First-principles data

With r2SCAN+rVV10, we obtain for a shorted capacitor of polar (Pca21) Hf0.5Zr0.5O2 (001) between W(110) electrodes (8 cation planes thick, ordered alloy, bcc W strained to fit the film, abrupt single-domain model, polarization counted from cubic fluorite, with 1/2 O removed for each outermost cation at its top interface, polarized away from the top interface, at the interface that the polarization points away from) (remark: not checked against measurements) a surface density of contacts between the film's Zr and the electrode's W of 12.6 per nm², a min. contact length (film Zr to electrode W) of 2.89 Å and an average Zr–W contact length (Zr in the film, W in the electrode) of 3.31 Å.